Simulation summary

Compound  System  Theory  Remark  Energy cost of removal at the easiest site found, with any ligands abstracted from the surface [eV]
Si(110)-H surface (one H on each top Si atom) at an adsorbed HCl coverage of 2.4 per nm²  removal of one surface atom as SiCl2(g), A = 1.25 nm² per surface cell  HSE06//r²SCAN+rVV10  not checked against measurements; a rebuilt layer, which a real surface needn't reach; an upper bound  1.55